DFT results

RPBE//r2SCAN+rVV10 predicts that the reaction GeH3SiH3(g) → GeH3* + SiH3* (dissociative adsorption) at two neighbouring rebonded atoms at a step's foot (bare Si and bare Si) on otherwise H-covered Si(001)-2×1 with rebonded SB steps (4.73 nm² cell) (remark: not checked against measurements; other bonds change too; the product isn't quite the equation's) has a reaction energy (from the separated reactants to the product) of -0.79 eV.
GGA-PBEsol gives Si-substituted Pca2₁ ZrO2, 6.25% of cation sites (0% biaxial strain relative to the polar phase's (001) plane, lowest-energy orientation for this phase, one Zr30Si2O64 SQS cell) (remark: not checked against measurements) a shortest edge of the pseudocubic cell of 5.038 Å, a middle edge of the pseudocubic cell of 5.042 Å and a longest edge of the pseudocubic cell of 5.290 Å.
r2SCAN+rVV10 gives Cu substituting for S in free-standing monolayer 2H-MoS2 (remark: not checked against measurements) a formation energy when neutral (from fcc Cu and α-S) of 3.80 eV.
GGA-PBEsol gives the band of the symmetric C-H stretch of CH3 bonded to N (2 modes per cell) at the reacting site after the step SiMe3(NMe2) → SiMe3* + NMe2* on bare AlN(10-10) (supercell cross-section 0.9 nm²) (remark: the product may have lower forms) a harmonic wavenumber (intensity-weighted mean) of 2813 cm-1.
r²SCAN predicts that zirconium dioxide (ZrO2) (space group P42/nmc) (tetragonal structure, in tension along [001], other stresses relaxed) (remark: past the first instability in r2SCAN; on a coarse k-mesh that may miss the band edges) has a band gap (at r2SCAN's highest stress) of 4.96 eV.
r2SCAN ΔSCF on r2SCAN+rVV10 geometries gives an O atom (in CHO2; bonded to C; accepting 3 H bonds from O) of reacted HCOOH (split into CHO2 (on Hf) and H (on O)) on hydroxylated m-HfO2(-111) with 2.3 terminal OH, 2.3 bridging OH and 2.3 H2O per nm² (adsorption density 0.76 nm⁻²) (remark: its lab check passed, but had no case like this; other products may be lower) a core-level O 1s binding energy (from the vacuum level of the adsorbate-free surface, calibrated to one measured line) of 536.90 eV, a core-level O 1s binding-energy shift (relative to the substrate's own line) of 2.16 eV, an initial-state part of the O 1s shift (relative to the substrate's own line) of 0.91 eV and a final-state (screening) part of the O 1s shift (relative to the substrate's own line) of 1.25 eV.
r2SCAN+rVV10 predicts that the band of the bend of OH bonded to two Al (mixed with the Mo-O stretch of O bonded to Al and Mo; the 2nd highest in wavenumber of 5 such; one mode per cell) at the reacting site after the step O-H* + MoCl5 → O-MoCl4* + HCl on surface-hydroxylated α-Al2O3(0001) with bridge-bonded OH at an areal density of 15.3 nm⁻² (supercell cross-section 1.4 nm²) (remark: the product may have lower forms) has a share of the named motion in the band of 63 %.
HSE06 on r2SCAN geometries gives an O atom (bonded to 2 In and 1 Ga; 3.17 Å from the defect) at an O vacancy holding one H (charge -1; as H on metal; the missing O was bonded to 1 In, 1 Ga and 1 Zn; nearest metals Zn at 1.6 Å, Ga at 2.1 Å, In at 2.7 Å, In at 3.6 Å and In at 3.7 Å) in InGaZnO4 (amorphous, low density, 5.24 g/cm³) (remark: such values missed their lab check; a learned potential made the glass; metals trap two of the electrons, and in HSE06 such forms are almost never as stable as charge +1; includes a lasting rearrangement of the glass) a quadrupole coupling C_Q of ¹⁷O of 4.96 MHz.
ωB97M-V/C-PCM//B3LYP-D4 gives aqueous Si-O bond scission in Si(OSiH3)2(CH3)-OSiH3 (low-k OSG cluster model) by 2 HF (extra explicit H2O: 3, etchant: 1 mol/L, preassociated, pathway: direct, no adduct) (remark: this method missed its lab check) a Gibbs energy of the reactant complex relative to the separated reactants (25 °C) of 38.2 kJ/mol, a Gibbs energy of the transition state relative to the separated reactants (Si-F forms, Si-O breaks and 5 H transfers, 25 °C) of 89.7 kJ/mol and a Gibbs energy of the product complex relative to the separated reactants (25 °C) of 35.2 kJ/mol.
B3LYP-D4/C-PCM with 12 explicit outer waters predicts that aqueous [Fe(NH3)3(OH)(H2O)2]⁺ (octahedral, quintet) has a mean bond length from Fe to ammonia of 2.217 Å, a mean bond length from Fe to hydroxide of 2.057 Å, a mean bond length from Fe to water of 2.316 Å, a number of hydrogen bonds donated to the outer waters of 9 and a number of hydrogen bonds accepted from the outer waters of 4.
HSE06 ΔSCF on r2SCAN geometries gives a metal with a share of the trapped electrons at interstitial H (charge -1; with two electrons trapped on metals) in amorphous mixed oxide of indium, gallium and zinc in the atomic proportions 1:1:4 (remark: not checked against measurements; a learned potential made the glass; some sites may ionize in a larger cell; some sites aren't minima in HSE06; some sites include a lasting rearrangement of the glass; most sites are probably less stable than at charge +1) a scatter (1σ) of the core-level In 3d binding-energy shift (over 16 sites where that is In) of 0.24 eV.
r2SCAN+rVV10 gives O-deficient orthorhombic Pca2_1 ZrO2 with uncompensated vacancies on 3.12% of the O sites (Zr32O62 cell, single-domain (001) film at -2% equibiaxial strain, index 1 for the long axis and 3 for the direction of polarization with respect to fluorite) a clamped-ion piezoelectric constant e33 of 0.71 C/m², an internal-strain part of the piezoelectric constant e33 of -2.14 C/m² and a clamped-ion elastic constant C33 of 419 GPa.
harmonic transition-state theory on rev-vdW-DF2 gives the dissociation of adsorbed CH3C(CH2)OH into adsorbed CH3C(CH)OH and adsorbed H on the Ru/Si-terminated (110) surface of CsCl-type RuSi (remark: this method missed its lab check on barriers) a log10 of the forward rate constant in s⁻¹ (200 °C) of 3.5, a log10 of the forward rate constant in s⁻¹ (300 °C) of 5.0, a log10 of the forward rate constant in s⁻¹ (400 °C) of 6.1, a log10 of the backward rate constant in s⁻¹ (300 °C, per site at unit coverages) of 7.3 and a log10 of the reaction probability per collision from the gas (300 °C) of -4.3.
harmonic transition-state theory on RPBE//rev-vdW-DF2 gives the reaction SiH2Cl2* → SiH2Cl* + Cl* on Si-terminated tetragonal WSi2(112) a log10 of the backward rate constant in s⁻¹ (300 °C, per site at unit coverages) of -3.9 and a log10 of the reaction probability per collision from the gas (300 °C) of -10.8.
rev-vdW-DF2 gives loss of one I atom from adsorbed SiHI2 to the surface, forming SiHI* and I*, on Si-terminated TiSi2 (C54) (111) (remark: this method missed its lab check) an activation barrier from the adsorbed reactant of 0.08 eV.
r2SCAN+rVV10 predicts that BCl3 adsorbed on bare rutile SnO2(110) (coverage 0.78 per nm², intact) (remark: at best metastable, as a reacted form is lower in r2SCAN+rVV10) has a shortest bond from adsorbate Cl to surface Sn of 2.53 Å, a shortest bond from adsorbate B to surface O of 1.50 Å and a largest change in B-Cl bond length on adsorption of 0.199 Å.